Simulation summary

r2SCAN+rVV10 predicts that K2TlAgCl5 (P4/mmm) has an average volume per atom of 29.2 Å^3/atom.
r2SCAN+U gives NaTlCu2F8 (I422) a shortest Cu–F bond length of 1.90 Å, a shortest Tl–F bond length of 2.27 Å and a shortest Na–F bond length of 2.36 Å.
r2SCAN shifted to the HSE06 gap + SOC gives KNaTeCl6 (P312) a n_o(589 nm) of 2.02 and a n_c(589 nm) of 2.00.
r2SCAN+rVV10 predicts that La2MgS4 (Pnma) has an average volume per atom of 28.0 Å^3/atom.
DFT (r2SCAN) gives TiTa6Rh (Amm2) an interband part of Im ε(ω) at a photon energy of 3 eV of 16 and an interband part of Im ε(ω) at a photon energy of 5 eV of 13.
r2SCAN+rVV10 predicts that SrIn2PaCl8 (Pmmm) has an average volume per atom of 28.9 Å^3/atom.
r2SCAN shifted to the HSE06 gap gives 2H-AuAlO2 (P63/mmc) a n_o(589 nm) of 3.27 and a n_c(589 nm) of 2.39.
r2SCAN+rVV10 gives Eu2SI2 (R-3m) a n(Eu 5d) per atom summed over filled states of 1.4, a n(Eu 4f) per atom summed over filled states of 6.9, an occupied Eu 4f band centre relative to the VBM of -0.24 eV, a n(S 3p) per atom summed over filled states of 4.7, an occupied S 3p band centre relative to the VBM of -4.05 eV and a n(I 5p) per atom summed over filled states of 5.2.
r2SCAN shifted to the HSE06 gap predicts that NaPbPdO4 (C2/c) has a long-wavelength refractive index of 2.38, an optical permittivity ε_opt of 5.65, a n(589 nm) of 2.85, a long-wavelength birefringence of 0.196, an optical anisotropy Δn (589 nm) of 0.915 and a photon energy at which the direct absorption coefficient reaches 1 μm⁻¹ of 2.01 eV.
r2SCAN+rVV10 gives PuHI2 (R3m) a Pu spin moment magnitude (with SOC) of 4.24 Bohr magnetons.
r2SCAN+rVV10 gives LiCO2Br (Pmmn) an E_form of -1.48 eV/atom.
DFT (r2SCAN) predicts that Sc6Al2ON (Fm-3m) has a color coordinate L* of 79, a CIE a* of -3, a CIELAB b* (+ yellow, − blue) of 0.00 and a C* of 3.